When CHNH adsorbed on Ru(0001) is calculated with r²SCAN+rVV10//rev-vdW-DF2 (remark: the same calculation in rev-vdW-DF2 missed its lab check), the reaction energy to form it from the gases CH4, NH3 and H2 is 0.70 eV.